Simulation summary

Q: What does HISS give for Ca$_3$NbO$_4$ (P2/c) (in the unit cell of Ca$_3$VO$_4$) (remark: doubtful: a missing or small moment may come from starting with too little spin, or none)?
A: The computed band gap is 0.00 eV.